First-principles data

| crystal | case | method | remark | result |
|---|---|---|---|---|
| Si2H6/Ir(111) with 3.1 acac nm⁻² preadsorbed | 1.61 nm² cell, acac: acetylacetonate | r2SCAN+rVV10//rev-vdW-DF2 | the same calculation in rev-vdW-DF2 missed its lab check on clean surfaces; it may split as it lands; the layer has a lower arrangement that the search missed; the search may have missed a lower arrangement of the layer | chemisorption or physisorption energy (negative if bound) -0.35 eV |
| adsorption structure of H2 on bare, non-hydroxylated m-HfO2(-111) | coverage 0.76 × 10¹⁴ cm⁻², molecular state | rev-vdW-DF2//r2SCAN+rVV10 | - | E_slab+ads − E_slab − E_ads,free -0.15 eV |
| ZrCp(NMe2)3 adsorbed on fluorinated wurtzite ZnO(10-10), with 11.9 F per nm² | coverage 0.50 × 10¹⁴ cm⁻², molecular state | HSE06-D3//r2SCAN+rVV10 | not checked against measurements; the surface is metastable, as it has a lower form; a bond of the surface opens | E_slab+ads − E_slab − E_ads,free -2.51 eV |
| HCl on a free-standing MoS2 monolayer | coverage 0.72 × 10¹⁴ cm⁻², molecular state | RPA+rSE@PBEsol//r2SCAN+rVV10 | not checked against measurements | E_slab+ads − E_slab − E_ads,free -0.14 eV |
| CH3NCO on Ru(10-11) | - | rev-vdW-DF2 | this method missed its lab check | chemisorption or physisorption energy (negative if bound) -2.19 eV; formation energy referenced to gas-phase CH4, NH3, H2O and H2 1.50 eV |
| HCl on GaN(0001), top Ga atoms three-quarters NH2-terminated and one-quarter NH3-terminated | coverage 0.95 × 10¹⁴ cm⁻², molecular state | RPBE-D3//r2SCAN+rVV10 | not checked against measurements; the slab has an unscreened polarization field; at best metastable, as a reacted form is lower in r2SCAN+rVV10 | E_slab+ads − E_slab − E_ads,free -0.14 eV |
| SiH3(NiPr2)/a-SiO2 with 4.1 surface Si-CH3 groups per nm² | coverage 0.69 × 10¹⁴ cm⁻², molecular state | r2SCAN+rVV10 | not checked against measurements; one small patch, and a learned potential made the glass | E_slab+ads − E_slab − E_ads,free -0.56 eV |
| HCl on Si(100)(2×1) with a single OH and a single H on each dimer, the OH groups aligned on one side of the row | coverage 0.85 × 10¹⁴ cm⁻², molecular state | RPA+rSE@PBEsol//r2SCAN+rVV10 | not checked against measurements | E_slab+ads − E_slab − E_ads,free -0.47 eV |
| adsorbed MoO2Cl2 on Mo(110) with preadsorbed Zn at 14.3 atoms/nm² | surface cell area 1.12 nm² | RPBE//rev-vdW-DF2 | the same calculation in rev-vdW-DF2 missed its lab check on clean surfaces | chemisorption or physisorption energy (negative if bound) 0.04 eV |
| GaEt3 adsorbed on hydroxylated α-Al2O3(0001), with 15.3 bridging OH per nm² | coverage 0.73 × 10¹⁴ cm⁻², molecular state | r2SCAN+rVV10 | not checked against measurements | E_slab+ads − E_slab − E_ads,free -1.29 eV |
| RuCp2 adsorbed on bare monoclinic ZrO2(-111) | coverage 0.75 × 10¹⁴ cm⁻², molecular state | ωB97M-V//r2SCAN+rVV10 | not checked against measurements | E_slab+ads − E_slab − E_ads,free -1.00 eV |
| CO adsorbed on AlN(0001), with NH2 on three in four of the top Al atoms and NH3 on the rest | coverage 1.00 per nm², intact | rev-vdW-DF2//r2SCAN+rVV10 | not checked against measurements; the slab has an unscreened polarization field | E_slab+ads − E_slab − E_ads,free -0.12 eV |
| InCp adsorbed on hydroxylated β-Ga2O3(010), with 5.8 terminal OH and 5.8 bridging OH per nm² | coverage 0.73 × 10¹⁴ cm⁻², molecular state | HSE06-D3//r2SCAN+rVV10 | not checked against measurements | E_slab+ads − E_slab − E_ads,free -0.75 eV |
| atomic N on the β-Si3N4(0001) surface carrying 6.0 OH and 6.0 NH per nm² | surface coverage 0.67 /nm² | r2SCAN+rVV10 | not checked against measurements; the surface is metastable, as it has a lower form; a bond of the surface opens | E_slab+ads − E_slab − E_ads,free -1.30 eV; E_ads (vs. ½ N2) 3.50 eV |
| H2O adsorbed on Ni/Si-terminated NiSi(111) | - | optB88-vdW//rev-vdW-DF2 | the same calculation in rev-vdW-DF2 missed its lab check | chemisorption or physisorption energy (negative if bound) -0.56 eV |
| MoCl3(ads) on Mo3Si(110) with Si termination | - | RPBE//rev-vdW-DF2 | the same calculation in rev-vdW-DF2 missed its lab check | chemisorption or physisorption energy (negative if bound) -2.47 eV; formation energy referenced to solid Mo and gas-phase HCl and H2 -1.90 eV |